DFT results

ZnSiN2 in P3m1, #156, at 3 GPa; PET-MAD-S 1.6 (machine-learned potential); mean atomic volume 10.3 Å³ per atom
γ-TiCu in P4/nmm, +3% biaxial strain in the (110) plane, other dimensions held; r²SCAN-L; N(E) within ~0.2 eV of E_F 0.653 states/eV per atom; mean Fermi speed 3.575 10⁵ m/s; strain energy E_s 23.36 meV per atom; mean in-plane stress (negative in compression) 8.480 GPa
TiRu4Pt in F-43m, #216; HSE06; N(E) within ~0.2 eV of E_F 0.798 states/eV per atom
Cu3C in P6322; MACE-MPA-0 (machine-learned potential); G_Hill 35.55 GPa; polycrystalline Young's modulus (Hill) 97.42 GPa; elastic tensor component C11 174.9 GPa; elastic tensor component C12 111.1 GPa; elastic tensor component C13 101.9 GPa; elastic tensor component C33 150.6 GPa
NaBiSe2 in R-3m, #166; HSE12s; mean atomic volume 26.9 Å³ per atom
BaY2S3 in P-3m1; PBEsol; formation energy from the elements -2.15 eV per atom
MgNi2In in P63/mmc, #194; PBEsol; mean atomic volume 14.9 Å³ per atom
In2CF2 in P-3m1, #164; HSE06; calculated direct band gap 0.406 eV